4H-SiC (P63mc), Al on Si's site next to B on C's site, 4H polytype, charge -1, spin 1/2, on the hexagonal site of Si and the quasi-cubic site of C, about Cs symmetry, nucleus: C with 3 Si at 1.85 Å and 1 Al at 1.96 Å, 3.29 Å from the atom with the most spin by DD-PBE0 on HSE06 geometries => ¹³C Fermi contact term a 8.53 MHz, anisotropic ¹³C HFC A_aniso (A∥ = A_iso + 2A_aniso) 3.43 MHz, ∫(ρ↑ − ρ↓) dV over the atom's Voronoi cell 0.030 electrons
carbon (Fd-3m), pair made of substitutional tin and hydrogen at an interstitial site, in its lowest form at each charge by HSE06 (remark: the pair may not be bound) => lowest principal value of the force dipole tensor at defect charge q = 0 (positive when it dilates the crystal) 47.6 eV, P2 (q = 0), elastic dipole tensor eigenvalue with P1 ≤ P2 ≤ P3 (positive for expansion) 56.3 eV, elastic dipole tensor, max. principal value (q = 0, > 0 for expansion) 82.0 eV
shorted metal-ferroelectric-metal structure of Pca2_1 ZrO2(001) with N-terminated ZrN(111) as top and bottom electrodes, 8 cation planes thick, rock-salt ZrN strained to fit the film, single domain, polarization counted from cubic fluorite by r²SCAN+rVV10 (remark: not checked against measurements; the electrode is strained by up to 6.2%; an electrode reconstructed; an interface reacted) => Ez in the film (+z along the out-of-plane polarization) -3.8 MV/cm
amorphous In-Zn oxide (In:Zn = 5:1), Zn atom (bonded to 5 O; 2.46 Å from the defect) at an O vacancy holding two H (charge +2; as one H on metal and a hydroxyl; the missing O was bonded to 2 In and 1 Zn; nearest metals Zn at 1.8 Å, In at 2.2 Å, In at 2.5 Å, In at 3.4 Å and In at 3.4 Å) by r2SCAN (remark: such values missed their lab check; a learned potential made the glass) => C_Q(⁶⁷Zn) -35.2 MHz, EFG asymmetry parameter η 0.48